Calculated properties

Within PBE+D3(BJ), Ru₂Cl₃Br₃ (Pm, monoclinic) is found to have a shortest Ru nearest-neighbour distance of 2.359 Å and a distance from ruthenium to the furthest atom in its first coordination sphere of 2.497 Å. Within DFT (PBEsol), RuCo4Ni2 (Cm) is found to have a shortest Ru nearest-neighbour distance of 2.483 Å and a distance from ruthenium to the furthest atom in its first coordination sphere of 2.540 Å. Within DFT (PBEsol), RuCo₂NiSi₈ (Cm, monoclinic) is found to have a shortest Ru nearest-neighbour distance of 2.398 Å and a distance from ruthenium to the furthest atom in its first coordination sphere of 2.432 Å. RuNiSi₂ (P2₁, monoclinic) was studied in DFT (PBEsol), where its shortest Ru nearest-neighbour distance equals 2.365 Å and its distance from ruthenium to the furthest atom in its first coordination sphere equals 2.904 Å. Within DFT (PBE), RuMn₃O₈ (Pm, monoclinic) (remark: not the ground state; doubtful) is found to have a shortest Ru nearest-neighbour distance of 1.942 Å and a distance from ruthenium to the furthest atom in its first coordination sphere of 2.015 Å. Within DFT (PBE), double perovskite LiLa₂RuO₆ is found to have a shortest Ru nearest-neighbour distance of 1.969 Å and a distance from ruthenium to the furthest atom in its first coordination sphere of 1.980 Å. Nb₂Ru₄CuAl₃ (Amm2, orthorhombic) ((010)-plane biaxial strain: +1.6%) was studied in r2SCAN meta-GGA (remark: doubtful), where its shortest Ru nearest-neighbour distance equals 2.604 Å. Within r2SCAN meta-GGA, TiTa5Ru6 (P2/m) is found to have a shortest Ru nearest-neighbour distance of 2.583 Å and a distance from ruthenium to the furthest atom in its first coordination sphere of 3.076 Å.